| crystal | system | theory | remark | O 1s binding energy shift in the initial-state approximation, relative to the O mean in the pristine film [eV] | initial-state ΔBE(O 1s) vs. the same atom without the defect [eV] |
|---|---|---|---|---|---|
| low-density non-crystalline InGaZnO₄ (mass density 4.75 g/cm³) | O atom (bonded to 1 In, 2 Ga and 1 Zn; to 1 In and 2 Ga without the defect; 2.83 Å from the defect) at interstitial H (charge -1; as H on metal; nearest metals Ga at 1.6 Å, In at 2.9 Å, Zn at 2.9 Å, In at 3.1 Å and Zn at 3.1 Å) | r²SCAN | not checked against measurements; a learned potential made the glass; the structure isn't a minimum in HSE06; usually not the lowest form at this charge; includes a lasting rearrangement of the glass; without the cell's charged background, about 0.2 eV higher per unit of positive charge; with the core hole its sign may differ | 0.15 | 0.09 |